| Formula | Space group | Case | Method | Remark | Result |
|---|---|---|---|---|---|
| dissociation of adsorbed Si₃H₈ into SiH₃SiH₂SiH₂* and H* on the Ru/Si-terminated (110) surface of CsCl-type RuSi at an extra Si precoverage of 14.4 nm⁻² | - | 0.97 nm² surface supercell | optB88-vdW//rev-vdW-DF2 | the same calculation in rev-vdW-DF2 missed its lab check on clean surfaces' barriers; the surface itself rearranges | reverse reaction barrier with respect to separately adsorbed products 1.36 eV |
| c-BN:Si (F-43m) with Si_N on 1.56% of N sites, 1.3×10²¹ cm⁻³ | - | neutral impurities periodically arranged on sites of 3m symmetry, undoped crystal's r2SCAN cell dimensions, no spin-orbit interaction | HSE06 on r²SCAN geometries | not checked against measurements; another form is close in energy, and other methods may prefer it | calculated mean energy of the second-lowest minority-spin Si p level in the gap (above the valence band edge) 3.42 eV; calculated bottom of the second-lowest minority-spin Si p level in the gap (above the valence band edge) 3.15 eV; calculated top of the second-lowest minority-spin Si p level in the gap (above the valence band edge) 3.64 eV; filling of the second-lowest minority-spin Si p level in the gap 0.0 %; share on Si of the second-lowest minority-spin Si p level in the gap 28 % |
| In and Gd co-doped wurtzite AlN (8.33% and 8.33% of cation sites, respectively) | - | unstressed, disorder represented by a single Al₄₀In₄Gd₄N₄₈ quasirandom cell | DFT (PBEsol) | the same calculation in r2SCAN+rVV10 missed its lab check | kt2 (electromechanical coupling) 7.3 % |
| B1 MgO | - | Ga–Sc defect pair (Ga_Mg–Sc_Mg), charge -1, spin 1/2, about C2v symmetry, nucleus: Mg with 6 O at 2.09 to 2.16 Å, 2.88 Å from the atom with the most spin, mean of 4 alike | HSE06 hybrid DFT | - | e²qQ/h for ²⁵Mg 2.61 MHz; η 0.56; site spin magnetisation (Voronoi-cell integration) 0.022 electrons; s-orbital spin population in the atom's PAW sphere 0.001 electrons; integrated p spin density inside the atomic PAW sphere 0.001 electrons; d contribution to the site's PAW-sphere spin magnetisation 0.002 electrons |
| wurtzite BeO | P6₃mc, hexagonal | Pb incorporated on the Be sublattice | HSE06 hybrid DFT | - | zero-phonon energy for electron capture at a centre of charge +1 5.91 eV; Franck–Condon shift for electron capture at charge +1 1.18 eV; average phonon energy for electron capture in charge state +1 100 meV; Huang–Rhys factor (lower bound) for electron capture in the +1 charge state 11.7; configuration-coordinate crossing-point barrier for electron capture by the +1 charge state 4.74 eV; peak emission energy E_em for electron capture at charge +1 (if radiative) 4.73 eV |
| amorphous In-Ga-Zn oxide (In:Ga:Zn = 2:2:1) | - | O atom (neighbours Ga at 1.84 Å (which has 4 O), Ga at 1.88 Å (4 O), In at 2.14 Å (6 O)), defect-free, quenched sample 8, 1 eV broadening, energy scale calibrated to ZnO's measured peak | r²SCAN with half a core hole | not checked against measurements; a learned potential made the glass | O K-edge XANES peak height (absolute cross section, peak 1 of 2) 1.04 Mb; O K-edge absorption cross section at the 2nd of 2 peaks 1.19 Mb |
| P-doped silica glass (PSG, atomic P/Si = 1/8, Si₃₂P₄O₇₄ supercell) | - | reaction P-O + HBr → P-Br + H-O of one molecule with one P-O bond, for cleavage of one typical 1.54 Å bond between the P under attack (bound to 4 O) and the departing O (bound to 1 P and 1 Si, bond angle 157°) | PBE0-D3(BJ) on r²SCAN+rVV10 geometries | not checked against measurements; the glass is a bond-switching model | energy of the pre-reaction complex relative to the gas-phase molecule and the bare glass -0.43 eV |
| (101̄0)-oriented AlN surface, otherwise free of adsorbates | - | reaction C2H5* + H* → C2H6(g) (recombinative desorption) at two top atoms that face each other across a trough (Al-C2H5 and N-H), 1.23 nm² surface cell | HSE06-D3(BJ)//r²SCAN+rVV10 | r2SCAN+rVV10 missed its lab check on barriers; the saddle covers only part of the step | ΔE‡ from the start of the reaction path 1.22 eV; overall kinetic barrier (largest E_later − E_earlier over all pairs of states, counting desorption) 1.30 eV |
| chlorinated monoclinic HfO2(-111), with 2.3 terminal Cl and 6.9 bridging Cl per nm² | - | recoil ejection of HfCl from the surface, kick along the outward normal to the group HfCl as a whole with ligands that it shared with its neighbours, which has 4 Hf-O, 2 Hf-Cl and 2 Cl-Hf bonds to the surface and whose Hf lies 2.16 Å below the highest atom, 1.31 nm² cell at 0 K | PBEsol on r²SCAN geometries | not checked against measurements | frozen-geometry removal energy E_rem of neutral HfCl 18.78 eV |
| rutile GeO2 | P42/mnm | Si on Ge's site next to a vacancy of O, charge +1, spin 1/2, about C2v symmetry, nucleus: Ge with 6 O at 1.88 to 1.93 Å, 3.41 Å from the atom with the most spin | HSE06 hybrid DFT | this charge is never the stable one; the isotropic part lacks core polarization | isotropic component of the germanium-73 hyperfine tensor -39.4 MHz; anisotropic ⁷³Ge hyperfine coupling constant b (A∥ = a + 2b) -1.48 MHz |
| zinc-blende SiGe | F-43m | Pt on Si's site, an ordered alloy, charge +1, spin 1/2, about C3v symmetry, nucleus: Pt with 4 Ge at 2.42 to 2.43 Å, part of the defect and with the most spin | DD-PBE0 on HSE06 geometries | sensitive to the k-mesh | site spin magnetisation (Voronoi-cell integration) 0.203 electrons |
| amorphous In-Ga-Zn oxide (In:Ga:Zn = 5:1:6) | - | O atom (bonded to 2 In, 1 Ga and 1 Zn; 3.37 Å from the defect) at an O vacancy with one H 2.6 Å away (charge -1; as H on metal; the missing O was bonded to 2 In and 2 Zn; the metals nearest to the vacant site are In at 1.6 Å, In at 1.9 Å, Zn at 2.6 Å, Zn at 2.7 Å and Zn at 2.9 Å) | HSE06 on r²SCAN geometries | such values missed their lab check; a learned potential made the glass; it may ionize in a larger cell; metals trap two of the electrons, and in HSE06 such forms are almost never as stable as charge +1 | nuclear quadrupole coupling constant C_Q of ¹⁷O 3.68 MHz |